Calculated properties

formula & symmetry & system & functional & remark & specific surface energy [J m⁻²] \\
\hline
CuIn23Sb8S48 & Pm & (100) surface plane & r2SCAN meta-GGA & may be polar & 0.33 \\
Ba3P2Te6 & R-3c & (11-23) surface plane & r2SCAN meta-GGA & - & 0.25 \\